Simulation summary

bare (10-10) face of AlN, surface Al atom (bonded to 3 N, and to C of the adsorbate; level with the adsorbate-free surface's top heavy atom; one of 2 alike) beside adsorbed Pt(MeCp)Me3 (with a ligand detached from its metal), at a coverage of 1.08/nm² by r2SCAN+rVV10 (remark: partly dissociated, with a bond stretched by over 18%) → smallest bond length d(Al–N) 1.79 Å, d_max(Al–N) 1.91 Å, d(Al–C_ads) 2.14 Å